DFT results

r2SCAN meta-GGA predicts that Pd substitutional for Cu at the θ-CuAl₂ (211) twin boundary (Cu-site substitution at the site of greatest compression, GB area per solute 0.74 nm²) (remark: not checked against measurements) has a segregation energy from a substitutional site in bulk CuAl2 (negative if bound) of 0.02 eV.